Computed values

intermetallic ZrMo7 (P4/mmm, no. 123); r2SCAN; intermediate-to-maximum principal plasma frequency ratio 1; solar absorptance αs (flat surface) 33 %; daylight transmittance at a film thickness of 10 nm 13 %; plasmonic figure of merit −ε′/ε″ at 633 nm 0.12; reflectivity at 633 nm 63 %; variation of reflectance R with polarisation at 633 nm 2 points
Ga2Sb2Te5 (P-3m1, no. 164); r2SCAN; intermediate-to-maximum principal plasma frequency ratio 1; solar absorptance αs (flat surface) 35 %; daylight transmittance at a film thickness of 10 nm 13 %; plasmonic figure of merit −ε′/ε″ at 633 nm 0.19; reflectivity at 633 nm 64 %; variation of reflectance R with polarisation at 633 nm 7 points
Tm3Sb (thulium antimonide) (P4_2/n, no. 86); r2SCAN; intermediate-to-maximum principal plasma frequency ratio 0.60; solar absorptance αs (flat surface) 50 %; daylight transmittance at a film thickness of 10 nm 37 %; plasmonic figure of merit −ε′/ε″ at 633 nm 0.041; reflectivity at 633 nm 49 %; variation of reflectance R with polarisation at 633 nm 1 points
YNiGe2 (yttrium nickel germanide) (Cmcm, no. 63); r²SCAN+rVV10; intermediate-to-maximum principal plasma frequency ratio 0.99; solar absorptance αs (flat surface) 45 %; daylight transmittance at a film thickness of 10 nm 28 %; plasmonic figure of merit −ε′/ε″ at 633 nm 0.00; reflectivity at 633 nm 49 %; variation of reflectance R with polarisation at 633 nm 11 points
intermetallic Pd13Zn3 (Amm2, no. 38); r2SCAN; intermediate-to-maximum principal plasma frequency ratio 0.96; solar absorptance αs (flat surface) 30 %; daylight transmittance at a film thickness of 10 nm 26 %; plasmonic figure of merit −ε′/ε″ at 532 nm 0.60; reflectivity at 532 nm 63 %; variation of reflectance R with polarisation at 532 nm 2 points
intermetallic LiY6Ni2 (Immm, no. 71); r2SCAN; intermediate-to-maximum principal plasma frequency ratio 0.92; solar absorptance αs (flat surface) 43 %; daylight transmittance at a film thickness of 10 nm 28 %; plasmonic figure of merit −ε′/ε″ at 250 nm 0.442; reflectivity at 250 nm 40 %; variation of reflectance R with polarisation at 250 nm 4 points
intermetallic Fe2Co2Al7 (C2/m, no. 12); r2SCAN; intermediate-to-maximum principal plasma frequency ratio 0.96; solar absorptance αs (flat surface) 49 %; daylight transmittance at a film thickness of 10 nm 24 %; plasmonic figure of merit −ε′/ε″ at 300 nm 0.00; reflectivity at 300 nm 48 %; variation of reflectance R with polarisation at 300 nm 2 points
Ag5Si2 (Cmcm); r2SCAN; intermediate-to-maximum principal plasma frequency ratio 0.96; solar absorptance αs (flat surface) 23 %; daylight transmittance at a film thickness of 200 nm 0.00 %; plasmonic figure of merit −ε′/ε″ at 555 nm 1.08; reflectivity at 555 nm 68 %; variation of reflectance R with polarisation at 555 nm 16 points
Ca3NiSn3 (C2/m); r²SCAN+rVV10; intermediate-to-maximum principal plasma frequency ratio 0.56; solar absorptance αs (flat surface) 53 %; daylight transmittance at a film thickness of 10 nm 30 %; plasmonic figure of merit −ε′/ε″ at 633 nm 0.00; reflectivity at 633 nm 46 %; variation of reflectance R with polarisation at 633 nm 11 points
ZrTaSb (zirconium tantalum antimonide) (Pnma, no. 62); r2SCAN; intermediate-to-maximum principal plasma frequency ratio 0.97; solar absorptance αs (flat surface) 44 %; daylight transmittance at a film thickness of 10 nm 23 %; plasmonic figure of merit −ε′/ε″ at 633 nm 0.00; reflectivity at 633 nm 54 %; variation of reflectance R with polarisation at 633 nm 5 points
Pd4Se (palladium selenide) (P-42_1c, no. 114); r2SCAN; intermediate-to-maximum principal plasma frequency ratio 1; solar absorptance αs (flat surface) 44 %; daylight transmittance at a film thickness of 10 nm 30 %; plasmonic figure of merit −ε′/ε″ at 633 nm 0.09; reflectivity at 633 nm 53 %; variation of reflectance R with polarisation at 633 nm 0 points
SmIrSb (Pnma); r2SCAN; intermediate-to-maximum principal plasma frequency ratio 0.62; solar absorptance αs (flat surface) 51 %; daylight transmittance at a film thickness of 10 nm 36 %; plasmonic figure of merit −ε′/ε″ at 633 nm 0.00; reflectivity at 633 nm 43 %; variation of reflectance R with polarisation at 633 nm 20 points
intermetallic NdNiGa2 (Cmmm, no. 65); r²SCAN+rVV10; intermediate-to-maximum principal plasma frequency ratio 0.93; solar absorptance αs (flat surface) 43 %; daylight transmittance at a film thickness of 10 nm 36 %; plasmonic figure of merit −ε′/ε″ at 633 nm 0.21; reflectivity at 633 nm 50 %; variation of reflectance R with polarisation at 633 nm 13 points
V3Fe (Pm-3n); r2SCAN; intermediate-to-maximum principal plasma frequency ratio 1; solar absorptance αs (flat surface) 32 %; daylight transmittance at a film thickness of 10 nm 13 %; plasmonic figure of merit −ε′/ε″ at 633 nm 0.30; reflectivity at 633 nm 68 %; variation of reflectance R with polarisation at 633 nm 0 points
U2Co3Ge (uranium cobalt germanide) (P6_3/mmc, no. 194); r2SCAN; intermediate-to-maximum principal plasma frequency ratio 0.54; solar absorptance αs (flat surface) 38 %; daylight transmittance at a film thickness of 10 nm 13 %; plasmonic figure of merit −ε′/ε″ at 633 nm 0.00; reflectivity at 633 nm 63 %; variation of reflectance R with polarisation at 633 nm 2 points
SnHg2GeAs4 (I-4, no. 82); r2SCAN (remark: only rough, in a semimetal); intermediate-to-maximum principal plasma frequency ratio 0.82
LaMn2Si2 (lanthanum manganese silicide) (I4/mmm, no. 139); r2SCAN; intermediate-to-maximum principal plasma frequency ratio 0.77; solar absorptance αs (flat surface) 52 %; daylight transmittance at a film thickness of 10 nm 20 %; plasmonic figure of merit −ε′/ε″ at 633 nm 0.00; reflectivity at 633 nm 49 %; variation of reflectance R with polarisation at 633 nm 8 points
SrHfSb2 (R-3m); r²SCAN+rVV10; intermediate-to-maximum principal plasma frequency ratio 1; solar absorptance αs (flat surface) 58 %; daylight transmittance at a film thickness of 10 nm 48.5 %
Bi3Se4 (bismuth selenide) (R-3m, no. 166); r2SCAN; intermediate-to-maximum principal plasma frequency ratio 1; solar absorptance αs (flat surface) 48 %; daylight transmittance at a film thickness of 10 nm 13 %; plasmonic figure of merit −ε′/ε″ at 633 nm 0.00; reflectivity at 633 nm 49 %; variation of reflectance R with polarisation at 633 nm 6 points
intermetallic Nb5W3 (R-3m, no. 166); r2SCAN; intermediate-to-maximum principal plasma frequency ratio 1; solar absorptance αs (flat surface) 33 %; daylight transmittance at a film thickness of 200 nm 0.00 %; plasmonic figure of merit −ε′/ε″ at 555 nm 0.03; reflectivity at 555 nm 57 %; variation of reflectance R with polarisation at 555 nm 3 points
Sc2Ni (Fd-3m); r²SCAN+rVV10; intermediate-to-maximum principal plasma frequency ratio 1; solar absorptance αs (flat surface) 45 %; daylight transmittance at a film thickness of 10 nm 21 %; plasmonic figure of merit −ε′/ε″ at 633 nm 0.00; reflectivity at 633 nm 50 %; variation of reflectance R with polarisation at 633 nm 0 points
Zr3N (zirconium nitride) (R-3c, no. 167); r2SCAN; intermediate-to-maximum principal plasma frequency ratio 0.75; solar absorptance αs (flat surface) 46 %; daylight transmittance at a film thickness of 10 nm 24 %; plasmonic figure of merit −ε′/ε″ at 633 nm 0.00; reflectivity at 633 nm 55 %; variation of reflectance R with polarisation at 633 nm 11 points
Pd5Se (palladium selenide) (C2/m, no. 12); r2SCAN; intermediate-to-maximum principal plasma frequency ratio 0.98; solar absorptance αs (flat surface) 36 %; daylight transmittance at a film thickness of 10 nm 23 %; plasmonic figure of merit −ε′/ε″ at 633 nm 0.38; reflectivity at 633 nm 63 %; variation of reflectance R with polarisation at 633 nm 4 points
L10 PtNi; r²SCAN+rVV10; intermediate-to-maximum principal plasma frequency ratio 1; solar absorptance αs (flat surface) 27 %; daylight transmittance at a film thickness of 10 nm 19 %; plasmonic figure of merit −ε′/ε″ at 633 nm 0.73; reflectivity at 633 nm 72 %; variation of reflectance R with polarisation at 633 nm 3 points